DFT results

| Crystal | System | Method | Result |
|---|---|---|---|
| first intermediate in the aqueous cleavage of the Ga-O bond of Ga(OH)2(H2O)-OZn(OH)(H2O)2 (a cluster model of an oxide of In, Ga, Zn or Sn, such as IGZO or ITO) by oxalic acid | 3 further explicit waters, etchant at 1 mol/L, a path on which the metal first binds the new group; at this point: with the bond whole and a new group other than water on the metal | B3LYP-D4/C-PCM | distance between the central Ga and the leaving O 1.867 angstrom |
| the first intermediate in the aqueous cleavage of the Ga-O bond of Ga(OH)2(H2O)-OGa(OH)2(H2O) (a cluster model of Ga2O3) by HF2⁻ | 3 further explicit waters, etchant at 1 mol/L, a path on which the metal first binds the new group; at this point: with the bond whole and a new group other than water on the metal | B3LYP-D4/C-PCM | distance between the central Ga and the leaving O 1.889 angstrom; new Ga–F bond length 1.827 angstrom; bond angle between the newly attached and departing groups 105 ° |
| gaseous Ga(dmae) | name: (2-dimethylaminoethoxo)gallium | ωB97X-D3(BJ) | d(Ga–O) 1.862 angstrom; d(Ga–N) 2.373 angstrom; N–Ga–O angle 79 ° |
| first intermediate in the aqueous cleavage of the Ga-O bond of Ga(OH)2(H2O)-OSi(OH)3 (a cluster model of a silicate of Ga) by HF2⁻ | 3 further explicit waters, etchant at 1 mol/L, a path on which the metal first binds the new group; at this point: with the bond whole and a new group other than water on the metal | B3LYP-D4/C-PCM | distance between the central Ga and the leaving O 1.828 angstrom; new Ga–F bond length 1.815 angstrom; bond angle between the newly attached and departing groups 110 ° |